Simulation summary

Task: estimate the ωB97M-V//ωB97X-D3(BJ) result for the formation of the SiCl(OSiH$_{3}$)⁺/Cl⁻ ion pair in electron collisions with free SiCl$_{2}$(OSiH$_{3}$) molecules (remark: not checked against measurements).
Answer: thermochemical threshold energy at 0 K 8.17 eV

Q: What does B2GP-PLYP-D3(BJ)//ωB97X-D3(BJ) give for the gas-phase ion-pair formation e⁻ + CBr3I → CBr2I⁺ + Br⁻ + e⁻ (remark: not checked against measurements)?
A: The thermochemical threshold energy at 0 K is 6.59 eV.

Q: What does r2SCAN-D4//ωB97X-D3(BJ) give for the gas-phase dissociative electron attachment e⁻ + Sn(OMe)2 → Sn(OMe)⁻ + OCH3 (remark: not checked against measurements)?
A: The thermochemical threshold energy at 0 K is 2.30 eV.

Q: What does CCSD(T)//ωB97X-D3(BJ) give for the gas-phase dissociative ionization e⁻ + BCl3(SMe2) → BCl3 + Me2S⁺ + 2 e⁻ (remark: not checked against measurements)?
A: The thermochemical threshold energy at 0 K is 9.32 eV.

Task: estimate the B2GP-PLYP-D3(BJ)//ωB97X-D3(BJ) result for dissociative electron capture by SiCl yielding Si⁻ + Cl in the gas phase (remark: not checked against measurements).
Answer: thermochemical threshold energy at 0 K 3.08 eV

Q: What does B2GP-PLYP-D3(BJ)//ωB97X-D3(BJ) give for the gas-phase dissociative ionization e⁻ + SiF(OEt) → SiF + OEt⁺ (rearranged) + 2 e⁻ (remark: not checked against measurements)?
A: The thermochemical threshold energy at 0 K is 11.25 eV.

Task: estimate the CCSD(T)//ωB97X-D3(BJ) result for the gas-phase ion-pair formation e⁻ + Se(SiMe3)2 → Se(SiMe3)⁻ + SiMe3⁺ + e⁻ (remark: not checked against measurements).
Answer: thermochemical threshold energy at 0 K 7.33 eV

Task: estimate the PBE0-D3(BJ)//ωB97X-D3(BJ) result for the gas-phase dissociative electron attachment e⁻ + InH2(hmds) → InH2⁻ + hmds (hmds: bis(trimethylsilyl)amido) (remark: not checked against measurements).
Answer: thermochemical threshold energy at 0 K 2.04 eV

Task: estimate the B2GP-PLYP-D3(BJ)//ωB97X-D3(BJ) result for the gas-phase dissociative electron attachment e⁻ + MoCpCl(CO)2 → MoCp(CO)2 + Cl⁻ (remark: not checked against measurements; a ground state's spin is unsure).
Answer: thermochemical threshold energy at 0 K 0.49 eV

Task: estimate the CCSD(T)//ωB97X-D3(BJ) result for the gas-phase dissociative electron attachment e⁻ + SiMe2F → SiMeF⁻ + CH3 (remark: not checked against measurements).
Answer: thermochemical threshold energy at 0 K 1.94 eV

Q: What does r2SCAN-D4//ωB97X-D3(BJ) give for the gas-phase dissociative ionization e⁻ + ZnMe(OSiMe3) → Zn(OSiMe3)⁺ (rearranged) + CH3 + 2 e⁻ (remark: not checked against measurements)?
A: The thermochemical threshold energy at 0 K is 9.20 eV.

Task: estimate the ωB97M-V//ωB97X-D3(BJ) result for the gas-phase dissociative ionization e⁻ + SiCl3(OAc) → SiCl2(OAc) + Cl⁺ + 2 e⁻ (remark: not checked against measurements).
Answer: thermochemical threshold energy at 0 K 17.82 eV

Task: estimate the B2GP-PLYP-D3(BJ)//ωB97X-D3(BJ) result for dissociative electron capture by Ir(SiH$_{3}$) in the gas phase to form Ir⁻ and SiH$_{3}$ (remark: not checked against measurements).
Answer: thermochemical threshold energy at 0 K 1.63 eV

Task: estimate the CCSD(T)//ωB97X-D3(BJ) result for the reaction SOCl(g) + e⁻ → SCl(g) + O⁻(g) (remark: not checked against measurements).
Answer: thermochemical threshold energy at 0 K 3.30 eV

Q: What does r2SCAN-D4//ωB97X-D3(BJ) give for the gas-phase dissociative ionization e⁻ + MoCl4(OMe) → MoCl4⁺ + OCH3 + 2 e⁻ (remark: not checked against measurements)?
A: The thermochemical threshold energy at 0 K is 10.89 eV.

Task: estimate the B2GP-PLYP-D3(BJ)//ωB97X-D3(BJ) result for the gas-phase DEA channel AlCl(OH) + e⁻ → AlCl + OH⁻ (remark: not checked against measurements).
Answer: thermochemical threshold energy at 0 K 1.68 eV

Q: What does r2SCAN-D4//ωB97X-D3(BJ) give for the gas-phase dissociative electron attachment e⁻ + Hf(NMe2)(OH) → Hf(OH)⁻ + NMe2 (remark: not checked against measurements)?
A: The thermochemical threshold energy at 0 K is 3.44 eV.

Q: What does ωB97M-V//ωB97X-D3(BJ) give for the gas-phase ion-pair formation e⁻ + MoF → Mo⁺ + F⁻ + e⁻ (remark: not checked against measurements)?
A: The thermochemical threshold energy at 0 K is 8.44 eV.

Task: estimate the r2SCAN-D4//ωB97X-D3(BJ) result for the reaction MoCl$_{2}$(CO)(g) + e⁻ → MoCl(CO)(g) + Cl⁻(g) (remark: not checked against measurements; a ground state's spin is unsure).
Answer: thermochemical threshold energy at 0 K 0.03 eV

Task: estimate the r2SCAN-D4//ωB97X-D3(BJ) result for the gas-phase dissociative electron attachment e⁻ + BEtCl2 → BEtCl + Cl⁻ (remark: not checked against measurements).
Answer: thermochemical threshold energy at 0 K 1.52 eV

Task: estimate the ωB97M-V//ωB97X-D3(BJ) result for the gas-phase dissociative electron attachment e⁻ + SnCl2(OtBu) → SnCl(OtBu)⁻ + Cl (remark: not checked against measurements).
Answer: thermochemical threshold energy at 0 K 0.74 eV

Q: What does CCSD(T)//ωB97X-D3(BJ) give for the gas-phase ion-pair formation e⁻ + InClI → InI⁺ + Cl⁻ + e⁻ (remark: not checked against measurements)?
A: The thermochemical threshold energy at 0 K is 7.20 eV.

Task: estimate the r2SCAN-D4//ωB97X-D3(BJ) result for the gas-phase dissociative electron attachment e⁻ + SbH2Ph → SbHPh⁻ + H (remark: not checked against measurements).
Answer: thermochemical threshold energy at 0 K 1.18 eV

Task: estimate the ωB97M-V//ωB97X-D3(BJ) result for the gas-phase dissociative electron attachment e⁻ + ZnEtBr → ZnEt⁻ + Br (remark: not checked against measurements).
Answer: thermochemical threshold energy at 0 K 3.25 eV

Task: estimate the r2SCAN-D4//ωB97X-D3(BJ) result for the gas-phase ion-pair formation e⁻ + SiCl3(OiPr) → SiCl2(OiPr)⁺ + Cl⁻ + e⁻ (remark: not checked against measurements).
Answer: thermochemical threshold energy at 0 K 8.27 eV

Task: estimate the r2SCAN-D4//ωB97X-D3(BJ) result for the gas-phase dissociative electron attachment e⁻ + SiH2(OiPr) → SiH2⁻ + OiPr (remark: not checked against measurements).
Answer: thermochemical threshold energy at 0 K 2.54 eV

Q: What does PBE0-D3(BJ)//ωB97X-D3(BJ) give for the gas-phase dissociative ionization e⁻ + SiF3(OSiH3) → SiF2(OSiH3)⁺ + F + 2 e⁻ (remark: not checked against measurements)?
A: The thermochemical threshold energy at 0 K is 14.75 eV.

Task: estimate the ωB97M-V//ωB97X-D3(BJ) result for the gas-phase ion-pair formation e⁻ + MgHEt → MgEt⁺ + H⁻ + e⁻ (remark: not checked against measurements).
Answer: thermochemical threshold energy at 0 K 8.62 eV

Task: estimate the PBE0-D3(BJ)//ωB97X-D3(BJ) result for the gas-phase dissociative ionization e⁻ + Cu(hfac)(vtms) → Cu(hfac)⁺ + SiMe3(vinyl) + 2 e⁻ (hfac: hexafluoroacetylacetonato, vtms: vinyltrimethylsilane) (remark: not checked against measurements; the double hybrid and the other functionals disagree).
Answer: thermochemical threshold energy at 0 K 10.54 eV

Task: estimate the PBE0-D3(BJ)//ωB97X-D3(BJ) result for the gas-phase dissociative electron attachment e⁻ + VOBr → VBr⁻ + O (remark: not checked against measurements; a ground state's spin is unsure).
Answer: thermochemical threshold energy at 0 K 5.20 eV

Task: estimate the r2SCAN-D4//ωB97X-D3(BJ) result for the gas-phase dissociative electron attachment e⁻ + BCl2(NHtBu) → BCl2⁻ + NHtBu (remark: not checked against measurements).
Answer: thermochemical threshold energy at 0 K 4.09 eV

Task: estimate the ωB97M-V//ωB97X-D3(BJ) result for the gas-phase DEA channel GeCl$_{4}$(NH$_{3}$) + e⁻ → GeCl$_{3}$(NH$_{3}$)⁻ (as loosely bound fragments) + Cl (remark: not checked against measurements).
Answer: thermochemical threshold energy at 0 K -0.24 eV